DFT results

Compound & Space group & Case & experiment & Theory & Remark & Result \\
\hline
tetragonal Pb6CdTe7 & I4/mmm, tetragonal & - & - & PBEsol & - & enthalpy of formation -0.35 eV atom⁻¹ \\
tetragonal Ga4AlP5 & I-4m2, tetragonal & - & - & r2SCAN & - & volume 20.3 Å³ per atom \\
rhombohedral Hg4Zn3Te7 & R3m, rhombohedral & ordered R3m structure with 43% unlike-atom pairs & - & r2SCAN & - & relative energy vs. the R3m ordering with 29% heteroatomic pairs -0.226 meV/atom \\
orthorhombic BaCu2SiTe4 & I222, orthorhombic & - & - & r2SCAN & - & lattice constant a 6.997 Å; lattice constant b 8.205 Å; cell length c 8.819 Å; mass density 5.267 g cm⁻³; average nearest-neighbour interatomic distance 2.630 Å \\
Pd2NiSi4 & C2/m & - & - & MACE-MPA-0 (machine-learned potential) & - & frequency of the lowest Γ-point optical mode (negative values denote imaginary frequencies) 65.88 cm-1 \\
trigonal NaLi2IrH6 & P-3m1, trigonal & - & - & LDA & - & bulk modulus B 28 GPa \\
Na2TiFCl4 & P4/mmm & - & - & PBEsol & - & net magnetization 0.12 μB/atom \\
1T-Li2NiO2 & - & up-up-down spin configuration & - & LDA & - & net magnetization 0.13 μB/atom \\
tetragonal AgAuB2S4 & I-4, tetragonal & - & - & PBEsol & - & CBM effective mass 0.42 m₀ \\
tetragonal BeAg2SiTe4 & I-42m, tetragonal & - & - & MACE-MPA-0 (machine-learned potential) & - & frequency of the lowest Γ-point optical mode (negative values denote imaginary frequencies) 47.36 cm-1 \\
hexagonal MnTe & P6_3/mmc, hexagonal & - & - & TM & not the ground state & net magnetization 2.05 μB/atom \\
Ba2SrAlO & P4/mmm & - & - & LDA & - & volume 28.7 Å³ per atom \\
hexagonal Sn2GeN & P6_3/mmc, hexagonal & - & - & LDA & - & DOS near EF (about ±0.2 eV) 0.379 states/eV per atom \\
wurtzite ZnSe & P6_3mc, hexagonal & +3% [11-20] uniaxial strain & unstrained ZnSe (phase not stated): hole mass 0.6 m_e (300 K, zincblende and wurtzite not distinguished) & GLLB-SC & - & harmonic average of the effective mass of holes over crystal directions 0.348 m₀ \\
WO3 & Pbcn & at 12 GPa & WO3 (P21/c) at ambient pressure: band gap 2.7 eV (indirect) & PBEsol & - & theoretical bandgap 1.63 eV \\
tetragonal Co2MnPd & P4/nmm, tetragonal & - & - & PBEsol & doubtful & magnetocrystalline anisotropy K per atom (K > 0 for an easy axis) -0.106 meV/atom; E_MCA/V (easy axis positive) -1.441 MJ/m³ \\